rev-vdW-DF2 run on the reaction MoOI3* → MoOI2* + I* on Mo(321) (remark: the barrier may be too low, as DFT didn't follow the whole path) finished: Mo-I distance in the transition state (breaking bond) = 3.24 Å, magnitude of the transition state's imaginary frequency (rigid slab) = 25 cm-1, net Bader charge on the adsorbate in the transition state = -1.67 e, zero-point correction to the forward barrier = -0.01 eV